First-principles data

GGA-PBE predicts that Pd₇PtGe₄Si₄ (Pm, #6) (remark: doubtful: it includes the strain energy of another functional's geometry) has an excess enthalpy over a mechanical mixture of Pm Pt₂GeSi and Pm Pd₂GeSi of -2.634 meV/atom.